Calculated properties

When the reaction O-[C3H9Si]* + MoOF4 → O-MoOF3* + [C3H9Si]F at a full inhibitor layer of (dimethylamino)trimethylsilane (bound by SiMe3(NMe2) + H* → SiC3H9* + C2H7N; 2.8 per nm²), less one molecule per cell, on a-SiO$_2$ with a surface OH coverage of 4.1 per nm² (1.45 nm² cell) is calculated with r²SCAN+rVV10 (remark: one patch of a glass that a learned potential made; the slab has a lower form), the Bader net atomic charge of the reacting O at the saddle point is -1.50 e, the Bader net atomic charge of the reacting Si at the saddle point is 2.99 e, the Bader net atomic charge of the reacting Mo at the saddle point is 2.98 e and the Bader net atomic charge of the reacting F at the saddle point is -0.74 e. When gaseous Sn(iPr)4 is calculated with PBE0-D3(BJ), the electric dipole moment is 0.15 D, the HOMO energy, E$_{HOMO}$ is -6.65 eV, the calculated HOMO–LUMO gap is 6.40 eV, the zero-point vibrational correction is 978.1 kJ/mol, the standard-state entropy at 298 K is 612 J/(mol K) and the calculated harmonic wavenumber of the strongest IR absorption band is 3014 cm-1. When interstitial hydrogen in amorphous gallium zinc oxide (Ga:Zn = 2:1) (168-atom sample no. 1) is calculated with DFT-r2SCAN (remark: a learned potential made the glass; not checked against measurements; the RPA puts such levels lower in energy), the energy below the CB edge at which the formation energies of the most stable +1 site and the most stable -1 site cross (hydride only for charge -1) is -0.31 eV and the E$_c$ − E(+1/-1), lowest-energy site for each charge state is -0.31 eV. When N on O's site in amorphous In-Ga-Zn oxide (In:Ga:Zn = 2:2:1) (at an O site originally bonded to In at 2.10 Å, In at 2.11 Å, In at 2.16 Å, In at 2.65 Å) is calculated with DD-PBE0 (remark: a learned potential made the glass; not checked against measurements, and a related check on crystals missed; a single hole may be bound too weakly; one site in one model), the effective U parameter (correlation energy) is -0.30 eV. We ran PBEsol ΔSCF on r²SCAN+rVV10 geometries on a surface Al atom (bonded to 6 Ni and 4 Al, and to I of the adsorbate; 0.1 Å below the adsorbate-free surface's top heavy atom; one of 4 alike) beside reacted SiI4 (split into Si (on Al and Ni) and 4 × I (on Al and Ni)) on bare NiAl (110) substrate (coverage 1.08 per nm²) (remark: its lab check passed, but had no case like this; its calibration, in a metal, may not carry over; other products may be lower) and found that its Al 2p3/2 XPS peak position on a Fermi-referenced binding-energy scale calibrated with one measured line is 72.73 eV. When N occupying the oxygen site in underdense a-InGaZnO$_4$ (ρ = 4.75 g cm⁻³) (at an O site originally bonded to Ga at 1.86 Å, Ga at 1.89 Å, In at 2.23 Å) is calculated with HSE06 (relaxed in HSE06) (remark: a learned potential made the glass; not checked against measurements, and a related check on crystals missed; one site in one model), the E$_c$ − ε(1−/0) is 1.29 eV and the acceptor ionization energy (1−/0) is 1.43 eV. When the gas-phase reaction cyclo[CH(SiCl3)CHCHCHCH] → cyclo[C(SiCl2)CHCHCHCH] + HCl is calculated with transition-state theory on CCSD(T)//PBE0-D3(BJ) with Lindemann falloff (remark: the same calculation in ωB97M-V missed its lab check on main-group rates), the base-10 logarithm of the reaction rate constant in s⁻¹ at 300 °C in N$_2$ at 100 Pa is -13.8. When polar orthorhombic (Pca21) ZrO2 with Ce on 6.25% of the cation sites ((111) film at -3% biaxial strain, one quasi-random Zr30Ce2O64 cell, single domain, axis 1 the long one and 3 along the polarization as counted from fluorite) is calculated with DFT-PBEsol (remark: not checked against measurements), the piezoelectric tensor component e$_{33}$ is -2.84 C/m2, the piezoelectric tensor component e$_{31}$ is -1.01 C/m2, the piezoelectric tensor component e$_{32}$ is -2.29 C/m2, the piezoelectric tensor component e$_{15}$ is -0.06 C/m2 and the piezoelectric tensor component e$_{24}$ is 0.94 C/m2. We ran PBE0-D3(BJ)//ωB97X-D3(BJ) on the gas-phase ligand exchange Co(CH2CHCH2)(CO)3 + Zn(C2H5)2 → Co(C2H5)(CO)3 + Zn(CH2CHCH2)(C2H5) (remark: not checked against measurements; the saddle lies below the separated products) and found that its Δ‡H at 298 K (singlet PES, referenced to separated reactants) is 50.3 kJ/mol. We ran r²SCAN + transition-state theory on interstitial hydrogen in amorphous indium gallium zinc oxide (In:Ga:Zn = 1:1:2) (162-atom sample no. 8) (remark: a learned potential made the glass; the activation energy is too high, to judge by measurements) and found that its effective activation energy of defect diffusion, charge state +1, 100 to 400 °C is 1.07 eV and its log₁₀(D₀ / cm² s⁻¹) for charge state +1, 100–400 °C is -1.8. When interstitial O diffusion in bcc columbium (path: the lowest for long-range travel) is calculated with DFT-PBEsol (remark: an unconfirmed saddle; this method missed its lab check), the activation volume for migration (positive when the barrier increases with pressure) is 2.8 Å3. We ran DFT-r2SCAN on regular Zn-O bond near the a-SiO$_2$/a-InGaZnO$_4$ interface (0.6 Å into the amorphous SiO2 from interface 1, total charge 0, reaction: Zn-O + H2 → Zn-H + H-O) (remark: one path at one site in one model; only H's modes are counted; not checked against measurements) and found that its forward-barrier shift from zero-point motion with hydrogen is 0.117 eV, its ZPE correction to the forward barrier (D) is 0.083 eV, its ΔZPE‡_rev (H) is -0.075 eV, its ZPE correction to the reverse activation energy (D) is -0.053 eV, its ZPE correction to the reaction energy (H) is 0.192 eV and its zero-point energy contribution to ΔE of reaction, with deuterium is 0.136 eV.